Calculated properties

We ran r²SCAN+SOC on a neutral yttrium-on-platinum antisite defect (YPt) in tetragonal CaPt2Y (P4/mmm) (32-atom supercell) and found that its near-Fermi-level density of states (DOS, window half-width ≈ 0.4 eV) is 0.480 states/eV per atom. We ran r²SCAN on the (11-20) face of trigonal BInP2 (P3m1) (3.6 Å thin film) and found that its surface energy is 0.07 J m⁻².